Compound, Symmetry, Case, Functional, Remark, Result
"ClF3 adsorbed on GaN(0001), with OH on three in four of the top Ga atoms and H2O on the rest", -, "coverage 0.95 per nm², reacted: split into OFCl (with O from the surface, unbound) and 2 × F (on Ga), 2 Cl-F bonds opened", rev-vdW-DF2//r2SCAN+rVV10, "not checked against measurements; the slab has an unscreened polarization field; the surface is metastable, as it has a lower form; other products may be lower", reactive adsorption energy from the gas (negative if exothermic) -2.21 eV
Ti₂CN, I4₁/amd, "titanium-vacancy-assisted migration of titanium-site nickel, an ordered alloy", PBEsol on r2SCAN geometries, the same calculation in r2SCAN missed its lab check, activation energy of diffusion at a fixed vacancy concentration 3.26 eV
SiCl₄* → SiCl₃* + Cl* on the Si-terminated tetragonal WSi₂(112) surface with 4.8 CH₃/nm² preadsorbed, -, 1.24 nm² cell, r2SCAN+rVV10//rev-vdW-DF2, "the same calculation in rev-vdW-DF2 missed its lab check on clean surfaces' barriers; only an estimate, as no saddle converged; the clean surface's value is doubtful; it binds differently on the clean surface", "energy of the transition state less that on the clean surface, both relative to the gas 1.50 eV"
clean monoclinic HfO₂(-111) surface, -, "surface Hf atom (bonded to 6 O, and to N of the adsorbate; 0.8 Å below the adsorbate-free surface's top heavy atom; one of 2 alike) beside intact adsorbed SiH2(NHtBu)2, coverage 0.76 per nm²", r2SCAN ΔSCF on r2SCAN+rVV10 geometries, "its lab check passed, but had no case like this; at best metastable, as a reacted form is lower; less sure for a transition metal in a compound", core-level Hf 4f7/2 binding-energy shift (relative to the substrate's own line) -0.04 eV; initial-state part of the Hf 4f7/2 shift (relative to the substrate's own line) -0.08 eV; final-state (screening) part of the Hf 4f7/2 shift (relative to the substrate's own line) 0.04 eV
wurtzite GaN with O replacing N at the 180° domain wall on (11-20), -, "the armchair inversion boundary, charge +1, one defect per 114 Å² of wall, wall moving held flat", LDA on r2SCAN+rVV10 geometries, not checked against measurements, barrier for the same area of wall without the defect 2.277 eV
amorphous GaZnO_x (Ga/Zn = 1/5), -, "O atom (bonded to 5 Zn at 2.01 to 2.13 Å), defect-free, quenched sample 3", r²SCAN, such values missed their lab check; a learned potential made the glass, quadrupole coupling C_Q of ¹⁷O 2.49 MHz; field-gradient asymmetry η 0.41
intact Sn–Al bond near the interface of amorphous Al₂O₃ on a SnO(001) substrate, -, "0.7 Å into the SnO from interface 1, at a site bonded to 1 Al + 4 O", HSE06+D3(BJ), one site in one model; shallow levels aren't counted, stable charge across the gap of SnO 0.00 e
"(Ga, Mo) co-doped rutile TiO₂ with 2 Ga and 1 Mo on Ti sites in 16 formula units", -, "lowest arrangement found, stress-free, space group Cm", r2SCAN+rVV10, not checked against measurements, largest displacement of O from its ideal site 0.07 Å